Computed values

According to HSE06 hybrid DFT, a (1 0 0) slab of Hf2NiZnN (P4/nmm, No. 129) (6.8 Å thick) has a work function of 3.68 eV.
At the r2SCAN meta-GGA level, NbV7B8 (C2, No. 5) shows a volume of 9.3 Å³ per atom.
According to DFT-LDA, a (1 0 0) slab of Ti2Pd2In (P4/mbm, No. 127) (14.7 Å thick) has a density of states within about 0.2 eV of the Fermi level of 1.118 states/eV per atom.
According to r2SCAN meta-GGA, a neutral Nb interstitial in Ba2TiNbO6 (P4/mmm) (30-atom cell, from the pure elements) (remark: doubtful: two programs disagree under PBEsol) has a formation energy of 7.30 eV.
According to r2SCAN meta-GGA, Ta_Sn in stannite Cu2HgSnSe4 (I-42m, No. 121) (1-in-4 replacement) has a substitution energy of -0.14 eV.
At the HSE06 hybrid DFT level, MgIr8 (I4/mmm, No. 139) (remark: doubtful: it includes the strain energy of another functional's geometry) shows a formation energy of -0.03 eV per atom.
According to HSE06 hybrid DFT, Fe9Al2In10 (C2, No. 5) has a net magnetic moment of 1.07 μB per atom.
According to r2SCAN+rVV10, a neutral Zn vacancy (site 1 of 3) in SrMg2Zn9 (C2/m) (36-atom cell, from the pure elements) has a formation energy of 0.59 eV.
According to r2SCAN meta-GGA, a (11-20) slab of PtNi3Al6 (P3m1, No. 156) (6.1 Å thick) has a mean distance to the nearest neighbour of 2.411 Å, a distance between the film's outermost nuclei of 4.219 Å and a shortest distance between two atoms of 2.345 Å.
According to HSE06 hybrid DFT, AuInBi (P3m1, No. 156) (remark: doubtful: it includes the strain energy of another functional's geometry) has a formation energy of -0.12 eV per atom.
At the PBEsol+U level, Cs2CeIBr5 (Cm, No. 8) (remark: doubtful: it includes the strain energy of another functional's geometry) shows an energy of mixing from Cs2CeBr6 and Cs2CeI6 in the P-3m1 structure of 3.860 meV/atom.
According to PBEsol+DMFT, Fe4NiGa2 (R-3m, No. 166) has a largest lasting moment of a d shell in the paramagnet of 2.071 μB and a largest instantaneous moment of a d shell of 2.477 μB.